Relaxed structures from a DFT study of these cases:
- an O vacancy with added H near the interface of amorphous HfO2 on monolayer MoS2
- an O vacancy near the interface of amorphous HfO2 on monolayer MoS2

They can include metastable forms and reference structures, such as a clean host or a free molecule. Learned potentials proposed many of the starting structures, and made any amorphous part.

A periodic cell (H9Hf46Mo16O95S32, charge +1), relaxed in r2SCAN+rVV10:
198
Lattice="12.6898 0 0 0 10.9897 0 0 0 19.6023" pbc="T T T"
S 7.696 1.52 1.384
S 9.361 4.196 1.532
S 10.954 6.946 1.479
S 1.447 6.969 1.544
S 7.75 7.001 1.506
S 12.592 9.734 1.501
S 9.386 9.775 1.521
S 10.93 1.446 1.583
S 1.453 1.502 1.565
S 4.592 1.501 1.599
S 3.007 4.236 1.616
S 6.16 4.229 1.564
S 12.547 4.195 1.553
S 4.582 7.015 1.591
S 3.044 9.751 1.561
S 6.178 9.779 1.576
Mo 9.338 6.069 3.046
Mo 11.019 8.783 3.028
Mo 12.592 0.534 3.102
Mo 2.991 0.576 3.143
Mo 6.269 0.641 3.123
Mo 9.153 0.663 3.063
Mo 7.76 3.258 3.083
Mo 10.941 3.31 3.109
Mo 12.528 6.047 3.078
Mo 3.017 6.077 3.144
Mo 6.198 6.086 3.102
Mo 1.451 8.805 3.089
Mo 4.602 8.84 3.135
Mo 7.782 8.827 3.072
Mo 1.421 3.311 3.161
Mo 4.595 3.333 3.153
S 10.868 1.423 4.609
S 9.344 4.241 4.64
S 7.797 7.011 4.624
S 10.915 6.971 4.579
S 9.408 9.741 4.562
S 12.561 9.691 4.612
S 1.412 1.473 4.721
S 4.611 1.488 4.687
S 6.218 4.248 4.659
S 12.501 4.243 4.675
S 3.015 4.26 4.728
S 1.408 6.979 4.662
S 4.631 6.999 4.678
S 3.014 9.719 4.682
S 6.225 9.752 4.691
S 7.764 1.556 4.795
H 11.416 7.723 6.503
H 8.645 9.961 6.702
H 3.67 2.492 7.037
H 8.784 3.462 7.101
H 6.221 5.478 7.195
O 12.068 7.722 7.23
O 11.505 10.576 7.213
Hf 10.271 1.075 7.293
O 11.637 2.413 7.354
O 6.789 6.227 7.431
O 8.589 10.636 7.403
O 3.231 6.524 7.501
O 2.876 2.541 7.606
O 5.163 3.98 7.83
O 8.718 2.913 7.907
O 1.806 9.907 7.875
O 4.264 9.782 8.029
O 5.098 1.192 8.051
O 1.184 4.607 8.081
Hf 3.334 4.688 8.12
Hf 2.998 0.527 8.303
Hf 12.62 6.13 8.387
Hf 12.576 9.453 8.374
O 11.194 4.792 8.515
Hf 6.118 10.423 8.479
Hf 6.495 2.724 8.635
Hf 3.192 8.152 8.601
O 7.393 8.819 8.666
Hf 0.022 3.037 8.838
O 1.17 7.67 9.01
O 1.022 1.303 9.205
Hf 7.064 6.837 9.234
O 10.226 0.665 9.301
O 7.37 0.842 9.28
O 9.104 6.343 9.421
O 5.02 7.415 9.427
O 10.682 8.781 9.446
Hf 9.037 9.909 9.449
O 7.335 4.498 9.585
Hf 9.497 4.34 9.659
O 3.492 5.077 10.086
O 3.104 0.251 10.228
O 0.416 9.79 10.343
O 11.216 3.052 10.353
O 12.24 6.441 10.375
O 5.686 10.397 10.445
O 5.829 2.573 10.51
O 0.936 3.711 10.611
O 3.002 8.201 10.708
O 8.612 2.806 10.919
O 8.489 8.469 10.919
Hf 10.175 7.258 10.977
Hf 1.131 0.585 11.175
Hf 10.163 1.51 11.215
O 6.455 6.202 11.211
Hf 0.817 7.971 11.173
Hf 4.516 6.699 11.307
O 8.709 10.928 11.258
Hf 6.78 0.937 11.387
O 10.281 5.217 11.392
Hf 6.768 4.14 11.613
Hf 2.708 3.965 11.688
Hf 4.018 10.088 11.686
Hf 12.235 4.69 11.805
O 1.495 5.587 12.048
O 11.994 0.807 12.08
O 11.633 8.189 12.086
O 2.022 2.107 12.306
O 4.799 4.396 12.296
O 5.152 8.49 12.331
O 2.102 10.282 12.427
O 4.847 0.594 12.657
Hf 8.277 9.286 12.788
O 6.849 2.421 12.972
O 8.158 4.677 13.037
O 9.32 7.356 13.021
O 1.461 7.935 13.034
O 9.765 1.704 13.207
O 7.152 10.852 13.195
O 3.707 6.565 13.268
O 12.364 3.505 13.384
O 9.996 9.833 13.455
O 12.155 6.095 13.647
O 2.702 4.092 13.737
Hf 11.158 0.416 14.095
Hf 1.75 6.138 14.092
Hf 11.066 7.961 14.088
Hf 1.357 2.538 14.261
Hf 8.509 3.003 14.273
O 5.996 5.993 14.251
Hf 5.055 7.83 14.291
Hf 5.888 0.9 14.431
Hf 8.052 6.28 14.409
O 7.192 8.317 14.362
Hf 1.598 9.49 14.379
Hf 4.598 4.554 14.524
O 12.256 9.657 14.468
O 1.779 0.532 14.72
O 3.536 9.103 14.819
O 4.696 2.481 15.053
Hf 11.536 4.77 15.246
O 9.99 6.158 15.169
O 12.452 1.71 15.355
O 10.186 3.232 15.415
O 0.896 4.57 15.391
O 1.249 7.592 15.396
O 7.468 1.774 15.505
O 7.798 4.52 15.5
O 3.335 5.788 15.584
O 5.663 10.302 15.604
O 10.177 0.524 15.763
O 9.982 8.691 15.833
O 2.229 2.597 16.167
O 5.219 7.824 16.324
O 11.969 6.516 16.479
O 7.845 6.935 16.466
O 5.261 4.469 16.581
Hf 7.047 8.879 16.623
O 1.622 9.665 16.665
Hf 1.265 0.695 16.78
Hf 3.87 9.503 16.855
O 8.061 10.528 17.041
Hf 11.201 2.055 17.053
Hf 4.208 2.466 17.088
Hf 10.149 7.115 17.139
O 11.778 4.053 17.194
O 3.327 0.521 17.304
Hf 7.204 5.06 17.335
Hf 0.786 7.737 17.313
Hf 10.231 10.184 17.339
O 12.047 0.1 17.401
Hf 1.18 3.99 17.365
Hf 7.706 1.524 17.524
Hf 3.759 5.974 17.53
O 3.033 7.903 17.798
O 5.766 1.579 17.876
O 1.581 5.927 17.916
O 11.576 8.472 17.942
O 0.501 2.192 18.03
O 7.862 3.412 18.066
O 3.219 3.986 18.076
O 5.627 9.418 18.128
O 9.721 1.213 18.158
O 9.13 5.665 18.229
O 8.906 8.546 18.216
O 5.666 6.053 18.49
H 5.807 10.174 18.703
H 9.495 4.949 18.767
H 5.818 6.662 19.226
H 8.819 8.486 19.178

A periodic cell (H9Hf46Mo16O95S32, charge -3), relaxed in r2SCAN+rVV10:
198
Lattice="12.6898 0 0 0 10.9897 0 0 0 19.6023" pbc="T T T"
S 1.887 1.628 1.437
S 11.347 1.662 1.4
S 0.337 4.328 1.43
S 11.416 7.093 1.417
S 0.354 9.874 1.365
S 9.817 9.915 1.429
S 5.062 1.681 1.528
S 8.179 1.672 1.509
S 3.537 4.443 1.488
S 9.811 4.371 1.467
S 1.923 7.112 1.457
S 8.208 7.16 1.517
S 3.511 9.902 1.464
S 6.632 9.946 1.547
S 6.654 4.424 1.553
S 5.065 7.184 1.589
Mo 0.226 0.735 2.899
Mo 11.453 8.976 2.929
Mo 3.438 0.745 2.99
Mo 9.817 0.759 3.006
Mo 2.009 3.449 2.953
Mo 11.388 3.439 3.009
Mo 0.328 6.179 2.973
Mo 9.813 6.207 3.012
Mo 1.921 8.961 2.982
Mo 8.247 9.006 3.04
Mo 6.628 0.771 3.102
Mo 5.052 3.519 3.09
Mo 8.255 3.508 3.074
Mo 3.47 6.222 3.09
Mo 6.664 6.251 3.11
Mo 5.056 9.013 3.096
S 0.371 4.299 4.505
S 11.433 7.143 4.482
S 0.354 9.934 4.487
S 9.901 9.883 4.509
S 11.436 1.625 4.599
S 4.967 1.664 4.631
S 8.279 1.677 4.648
S 9.864 4.398 4.607
S 1.845 7.145 4.568
S 8.282 7.177 4.615
S 6.663 9.915 4.643
S 3.4 9.959 4.588
S 3.443 4.357 4.67
S 6.659 4.408 4.65
S 5.049 7.167 4.658
H 3.031 2.444 6.218
S 1.927 1.717 6.493
H 11.623 7.411 6.502
H 8.618 10.028 6.639
H 8.693 3.337 7.096
H 6.181 5.45 7.176
Hf 10.492 1.077 7.285
O 8.941 10.608 7.338
O 11.769 10.62 7.277
O 12.11 7.47 7.358
O 6.519 6.268 7.56
O 3.439 6.571 7.569
O 11.716 2.51 7.665
O 1.346 4.649 7.687
O 5.118 3.778 7.77
O 8.647 2.819 7.92
O 4.123 9.686 7.938
O 1.756 9.656 8.068
Hf 3.401 4.691 8.151
O 4.935 1.012 8.277
Hf 2.943 0.361 8.394
O 10.906 4.913 8.445
Hf 12.491 9.238 8.414
Hf 0.714 2.83 8.543
O 7.358 8.886 8.522
Hf 6.403 2.548 8.633
Hf 12.616 5.831 8.554
Hf 3.103 8.079 8.719
Hf 5.817 10.147 8.873
O 7.286 0.612 9.227
O 1.153 7.407 9.166
O 10.204 0.681 9.306
O 0.945 1.007 9.291
Hf 7.002 6.943 9.275
O 2.792 3.058 9.436
O 8.931 6.33 9.423
O 10.545 8.769 9.415
Hf 8.94 9.979 9.365
Hf 9.406 4.302 9.609
O 7.247 4.365 9.578
O 5.091 7.915 9.629
O 0.558 4.174 10.103
O 3.435 5.496 10.056
O 3.006 0.048 10.371
O 11.986 6.464 10.449
O 0.268 9.607 10.386
O 5.764 2.468 10.515
O 10.987 3.134 10.589
O 5.623 10.484 10.809
O 8.399 2.587 10.947
Hf 10.015 7.272 10.943
O 2.891 8.158 10.877
O 8.272 8.458 10.853
O 6.356 6.165 11.143
Hf 0.998 0.392 11.22
Hf 10.145 1.471 11.223
Hf 0.693 7.824 11.231
Hf 2.574 3.948 11.312
O 8.695 10.857 11.278
Hf 6.938 1.006 11.412
O 10.041 5.256 11.405
Hf 4.427 6.743 11.38
Hf 6.621 4.104 11.553
Hf 11.974 4.644 11.709
Hf 3.872 10.017 11.885
O 1.306 5.494 11.987
O 11.856 0.671 12.147
O 1.601 2.21 12.062
O 4.617 4.376 12.148
O 11.444 8.176 12.135
O 5.115 8.464 12.471
O 1.9 10.156 12.524
Hf 8.059 9.221 12.759
O 6.641 2.388 13.007
O 7.997 4.607 13.023
O 9.093 7.321 12.996
O 4.351 0.447 13.101
O 1.287 7.835 13.105
O 9.621 1.639 13.229
O 6.976 10.839 13.184
O 3.556 6.527 13.254
O 12.144 3.509 13.372
O 9.757 9.765 13.506
O 2.571 3.977 13.604
O 11.983 6.073 13.662
Hf 1.592 6.021 14.044
Hf 10.973 0.316 14.123
Hf 1.152 2.53 14.15
Hf 10.857 7.894 14.079
O 5.833 5.899 14.181
Hf 8.353 2.949 14.269
Hf 4.417 4.445 14.431
Hf 7.877 6.211 14.4
Hf 4.892 7.733 14.368
O 7.034 8.249 14.409
Hf 1.417 9.39 14.438
Hf 5.714 0.799 14.475
O 12.063 9.549 14.527
O 1.537 0.479 14.669
O 3.377 9.025 14.866
O 4.587 2.449 15.063
O 9.819 6.108 15.147
Hf 11.378 4.715 15.215
O 12.26 1.695 15.323
O 0.747 4.493 15.34
O 10.008 3.198 15.43
O 1.147 7.471 15.433
O 7.357 1.711 15.513
O 7.63 4.458 15.497
O 3.194 5.688 15.525
O 5.536 10.191 15.671
O 10.007 0.463 15.795
O 9.758 8.636 15.869
O 2.073 2.543 16.093
O 5.075 7.71 16.378
O 5.103 4.431 16.547
O 11.802 6.458 16.474
O 7.678 6.842 16.473
Hf 1.11 0.657 16.723
Hf 6.923 8.795 16.667
O 1.463 9.612 16.668
Hf 3.739 9.445 16.892
Hf 11.05 2.003 17.047
Hf 4.05 2.418 17.054
Hf 9.983 7.054 17.132
O 7.917 10.456 17.092
O 3.178 0.469 17.246
O 11.641 3.999 17.165
Hf 1.036 3.92 17.334
Hf 7.031 4.985 17.346
Hf 0.639 7.668 17.317
O 11.9 0.049 17.37
Hf 10.083 10.121 17.392
Hf 7.571 1.461 17.501
Hf 3.618 5.903 17.489
O 5.622 1.525 17.806
O 2.882 7.838 17.781
O 1.437 5.859 17.866
O 11.404 8.427 17.915
O 0.361 2.129 17.987
O 3.057 3.921 18.031
O 7.709 3.342 18.065
O 9.579 1.162 18.165
O 8.97 5.606 18.227
O 8.729 8.463 18.244
O 5.495 9.296 18.174
O 5.482 5.938 18.502
H 9.337 4.951 18.843
H 5.697 9.926 18.882
H 8.596 8.231 19.18
H 5.556 6.46 19.328

A periodic cell (H9Hf46Mo16O95S32, charge -2, net moment 1 μB), relaxed in r2SCAN+rVV10:
198
Lattice="12.6898 0 0 0 10.9897 0 0 0 19.6023" pbc="T T T"
S 1.881 1.648 1.42
S 11.328 1.675 1.406
S 0.279 4.369 1.427
S 11.378 7.117 1.422
S 0.313 9.909 1.383
S 9.785 9.925 1.427
S 5.072 1.698 1.487
S 8.164 1.684 1.492
S 3.475 4.421 1.512
S 6.614 4.438 1.534
S 9.774 4.396 1.48
S 1.881 7.131 1.469
S 8.165 7.165 1.509
S 3.474 9.911 1.455
S 6.604 9.944 1.529
S 5.02 7.188 1.575
Mo 0.226 0.796 2.907
Mo 11.405 8.993 2.933
Mo 3.476 0.792 2.952
Mo 9.785 0.767 2.998
Mo 1.87 3.437 2.981
Mo 11.362 3.462 3.011
Mo 0.283 6.207 2.99
Mo 9.777 6.243 3.012
Mo 1.873 8.99 2.988
Mo 8.211 9.008 3.033
Mo 6.618 0.779 3.081
Mo 5.05 3.497 3.079
Mo 8.203 3.515 3.06
Mo 3.431 6.237 3.082
Mo 6.614 6.261 3.102
Mo 5.022 9.02 3.079
S 11.388 7.167 4.495
S 9.856 9.898 4.507
S 0.307 9.974 4.476
S 11.406 1.644 4.594
S 4.966 1.671 4.623
S 8.24 1.683 4.624
S 0.294 4.337 4.553
S 3.399 4.354 4.627
S 6.627 4.418 4.643
S 9.815 4.418 4.59
S 1.818 7.167 4.575
S 5.003 7.181 4.649
S 8.232 7.186 4.612
S 6.63 9.922 4.628
S 3.382 9.997 4.561
H 3.151 2.397 6.321
S 1.986 1.736 6.492
H 11.556 7.401 6.561
H 8.656 10.019 6.652
H 8.738 3.332 7.113
H 6.17 5.401 7.256
O 8.958 10.621 7.34
O 11.775 10.612 7.285
Hf 10.512 1.085 7.365
O 12.109 7.457 7.368
O 11.774 2.514 7.623
O 6.526 6.248 7.554
O 3.454 6.563 7.563
O 1.372 4.648 7.687
O 5.125 3.767 7.756
O 8.695 2.787 7.918
O 4.132 9.674 7.928
O 1.762 9.643 8.058
Hf 3.415 4.691 8.174
O 4.943 0.999 8.274
Hf 2.946 0.34 8.395
O 10.907 4.904 8.438
Hf 12.496 9.227 8.422
O 7.372 8.882 8.511
Hf 6.407 2.53 8.635
Hf 0.75 2.828 8.553
Hf 12.624 5.812 8.566
Hf 3.111 8.069 8.716
Hf 5.822 10.133 8.876
O 7.297 0.604 9.228
O 1.159 7.399 9.161
O 10.231 0.673 9.335
O 0.957 0.996 9.288
Hf 7.013 6.941 9.269
O 2.805 3.056 9.447
O 8.937 6.326 9.428
O 10.549 8.767 9.416
Hf 8.942 9.972 9.375
O 7.261 4.343 9.563
Hf 9.418 4.3 9.618
O 5.105 7.92 9.624
O 0.552 4.179 10.088
O 3.45 5.495 10.063
O 3.015 0.037 10.369
O 0.277 9.602 10.387
O 5.768 2.46 10.511
O 11.993 6.46 10.452
O 10.994 3.126 10.593
O 5.632 10.478 10.809
Hf 10.024 7.269 10.947
O 2.902 8.152 10.872
O 8.278 8.458 10.851
O 8.405 2.583 10.961
O 6.365 6.153 11.128
Hf 1.006 0.388 11.222
Hf 0.703 7.819 11.23
Hf 10.153 1.473 11.254
Hf 2.601 3.942 11.332
O 8.704 10.856 11.283
Hf 6.942 0.999 11.416
O 10.051 5.251 11.407
Hf 4.442 6.749 11.381
Hf 6.634 4.095 11.547
Hf 11.984 4.638 11.712
Hf 3.882 10.014 11.888
O 1.319 5.478 11.986
O 1.608 2.21 12.058
O 11.454 8.173 12.136
O 11.868 0.665 12.16
O 4.63 4.362 12.151
O 5.127 8.46 12.471
O 1.909 10.151 12.523
Hf 8.07 9.219 12.761
O 6.648 2.384 13.007
O 8.004 4.604 13.02
O 9.101 7.318 12.994
O 4.361 0.452 13.094
O 1.297 7.828 13.101
O 9.633 1.632 13.245
O 3.568 6.521 13.249
O 6.985 10.835 13.186
O 12.148 3.499 13.374
O 9.769 9.76 13.509
O 2.585 3.966 13.606
O 11.993 6.064 13.655
Hf 1.605 6.014 14.04
Hf 10.989 0.303 14.134
Hf 1.16 2.523 14.149
Hf 10.869 7.886 14.078
O 5.842 5.895 14.18
Hf 8.361 2.948 14.267
Hf 4.432 4.435 14.432
Hf 7.886 6.208 14.397
Hf 4.9 7.726 14.368
O 7.043 8.247 14.411
Hf 1.426 9.383 14.434
Hf 5.72 0.796 14.472
O 12.072 9.537 14.538
O 1.542 0.473 14.668
O 3.388 9.023 14.859
O 4.597 2.443 15.069
O 9.827 6.104 15.143
Hf 11.386 4.709 15.209
O 12.27 1.69 15.329
O 0.756 4.486 15.334
O 10.014 3.195 15.437
O 1.168 7.464 15.428
O 7.365 1.708 15.508
O 7.639 4.454 15.496
O 3.205 5.68 15.521
O 5.545 10.186 15.666
O 10.012 0.461 15.802
O 9.762 8.636 15.872
O 2.085 2.535 16.092
O 5.082 7.706 16.381
O 11.811 6.463 16.455
O 7.685 6.841 16.473
O 5.114 4.425 16.55
Hf 1.118 0.652 16.723
Hf 6.931 8.796 16.656
O 1.473 9.607 16.665
Hf 3.744 9.44 16.886
Hf 11.059 2.004 17.047
Hf 4.061 2.411 17.056
Hf 9.993 7.051 17.125
O 7.922 10.455 17.11
O 11.652 4.002 17.165
O 3.186 0.464 17.254
Hf 1.048 3.916 17.324
Hf 7.038 4.983 17.339
Hf 0.648 7.662 17.305
O 11.909 0.046 17.377
Hf 10.092 10.118 17.39
Hf 7.585 1.465 17.49
Hf 3.626 5.901 17.481
O 5.636 1.516 17.811
O 2.89 7.834 17.788
O 1.444 5.854 17.868
O 11.417 8.417 17.921
O 0.371 2.129 17.991
O 3.068 3.917 18.034
O 7.712 3.345 18.08
O 9.59 1.166 18.174
O 8.979 5.605 18.225
O 8.745 8.458 18.245
O 5.499 9.303 18.17
O 5.487 5.935 18.503
H 9.351 4.924 18.806
H 5.703 10.001 18.808
H 8.604 8.224 19.177
H 5.571 6.498 19.295

A periodic cell (H9Hf46Mo16O95S32, charge -1), relaxed in r2SCAN+rVV10:
198
Lattice="12.6898 0 0 0 10.9897 0 0 0 19.6023" pbc="T T T"
S 0.32 9.873 1.348
S 1.901 1.653 1.379
S 11.361 1.663 1.384
S 0.352 4.356 1.429
S 11.407 7.101 1.409
S 9.795 9.913 1.414
S 5.07 1.69 1.492
S 8.18 1.679 1.483
S 9.816 4.386 1.466
S 3.502 4.451 1.488
S 6.652 4.451 1.52
S 1.914 7.143 1.462
S 8.19 7.163 1.508
S 6.618 9.949 1.535
S 3.491 9.973 1.484
S 5.046 7.221 1.578
Mo 0.278 0.737 2.847
Mo 11.421 8.977 2.919
Mo 9.812 0.755 2.975
Mo 3.449 0.903 3.006
Mo 2.007 3.407 2.975
Mo 8.239 3.51 3.046
Mo 11.415 3.45 2.987
Mo 0.323 6.207 2.977
Mo 9.814 6.232 3
Mo 1.871 9.004 2.979
Mo 8.229 9.006 3.033
Mo 6.636 0.781 3.086
Mo 5.075 3.525 3.061
Mo 3.464 6.254 3.079
Mo 6.637 6.27 3.097
Mo 5.042 9.046 3.09
S 11.469 1.618 4.533
S 0.371 4.313 4.509
S 11.419 7.154 4.486
S 9.88 9.896 4.498
S 0.313 9.966 4.471
S 5.006 1.722 4.636
S 8.276 1.678 4.605
S 3.462 4.367 4.631
S 6.665 4.424 4.63
S 9.866 4.404 4.57
S 1.843 7.18 4.572
S 8.264 7.177 4.604
S 6.653 9.93 4.638
S 3.383 10.032 4.557
S 5.028 7.198 4.651
H 3.21 2.395 6.413
S 2.018 1.764 6.493
H 11.467 7.396 6.626
H 8.631 10.012 6.669
H 8.755 3.331 7.13
H 6.148 5.382 7.299
O 8.954 10.622 7.338
O 11.758 10.599 7.278
Hf 10.504 1.079 7.421
O 12.082 7.45 7.379
O 6.523 6.239 7.548
O 11.791 2.505 7.565
O 3.444 6.56 7.563
O 1.366 4.651 7.684
O 5.112 3.765 7.755
O 8.707 2.765 7.92
O 4.118 9.673 7.923
O 1.749 9.645 8.051
Hf 3.404 4.691 8.192
O 4.932 0.994 8.272
Hf 2.93 0.336 8.403
O 10.896 4.892 8.435
Hf 12.482 9.224 8.428
O 7.363 8.88 8.505
Hf 6.394 2.522 8.642
Hf 0.737 2.831 8.555
Hf 12.613 5.803 8.581
Hf 3.097 8.069 8.714
Hf 5.807 10.126 8.881
O 7.288 0.599 9.229
O 1.143 7.404 9.155
O 0.941 0.997 9.286
Hf 7.005 6.938 9.268
O 10.239 0.661 9.356
O 8.928 6.323 9.431
O 10.535 8.764 9.418
Hf 8.926 9.964 9.386
O 2.788 3.054 9.451
O 7.256 4.332 9.557
Hf 9.41 4.297 9.627
O 5.098 7.925 9.619
O 0.527 4.186 10.075
O 3.442 5.492 10.073
O 3.002 0.036 10.371
O 0.263 9.606 10.388
O 5.755 2.456 10.513
O 11.984 6.46 10.46
O 10.985 3.117 10.594
O 5.618 10.477 10.811
O 2.892 8.152 10.867
O 8.264 8.457 10.852
O 8.395 2.581 10.97
Hf 10.013 7.265 10.953
O 6.351 6.147 11.119
Hf 0.992 0.391 11.225
Hf 0.691 7.825 11.231
Hf 10.141 1.474 11.277
Hf 2.607 3.936 11.348
O 8.696 10.855 11.287
Hf 6.93 0.996 11.421
O 10.043 5.246 11.409
Hf 4.433 6.757 11.38
Hf 6.626 4.091 11.548
Hf 11.977 4.632 11.718
Hf 3.87 10.016 11.894
O 1.313 5.459 11.989
O 1.593 2.212 12.059
O 11.443 8.176 12.14
O 11.86 0.663 12.174
O 4.623 4.35 12.158
O 5.116 8.461 12.474
O 1.894 10.148 12.521
Hf 8.061 9.218 12.766
O 6.638 2.383 13.009
O 7.993 4.604 13.022
O 9.091 7.316 12.994
O 4.347 0.46 13.092
O 1.287 7.821 13.099
O 3.559 6.516 13.245
O 6.972 10.832 13.186
O 9.624 1.628 13.259
O 12.133 3.492 13.38
O 9.759 9.759 13.516
O 2.581 3.957 13.613
O 11.982 6.059 13.651
Hf 1.598 6.008 14.038
Hf 10.982 0.296 14.144
Hf 10.861 7.881 14.079
Hf 1.149 2.519 14.152
O 5.832 5.893 14.184
Hf 8.352 2.949 14.269
Hf 4.427 4.428 14.435
Hf 7.875 6.208 14.398
Hf 4.889 7.722 14.369
O 7.031 8.247 14.413
Hf 1.416 9.38 14.431
Hf 5.709 0.796 14.469
O 12.062 9.53 14.549
O 1.531 0.471 14.67
O 3.378 9.023 14.854
O 4.591 2.441 15.08
O 9.815 6.102 15.144
Hf 11.376 4.706 15.208
O 12.262 1.687 15.34
O 0.747 4.483 15.334
O 10.002 3.194 15.446
O 1.167 7.46 15.426
O 7.353 1.709 15.507
O 7.629 4.453 15.499
O 3.199 5.678 15.52
O 5.536 10.187 15.663
O 10 0.463 15.811
O 9.748 8.638 15.877
O 2.078 2.532 16.097
O 11.802 6.469 16.445
O 5.07 7.707 16.387
O 7.672 6.843 16.477
O 5.105 4.424 16.561
Hf 6.919 8.802 16.648
Hf 1.108 0.651 16.725
O 1.463 9.605 16.665
Hf 3.73 9.438 16.88
Hf 11.05 2.006 17.051
Hf 4.054 2.406 17.064
Hf 9.982 7.05 17.122
O 7.908 10.457 17.128
O 11.645 4.005 17.171
O 3.176 0.462 17.264
Hf 1.041 3.914 17.322
Hf 7.025 4.984 17.337
Hf 0.638 7.661 17.298
O 11.899 0.046 17.391
Hf 10.082 10.117 17.391
Hf 7.581 1.473 17.483
Hf 3.615 5.903 17.477
O 5.632 1.51 17.83
O 2.882 7.835 17.797
O 1.435 5.854 17.871
O 11.408 8.412 17.928
O 0.366 2.131 18.001
O 3.06 3.915 18.043
O 7.695 3.35 18.096
O 9.58 1.174 18.185
O 8.971 5.604 18.228
O 8.738 8.456 18.247
O 5.484 9.33 18.169
O 5.474 5.938 18.512
H 5.683 10.11 18.704
H 9.353 4.89 18.757
H 8.595 8.217 19.176
H 5.578 6.556 19.257
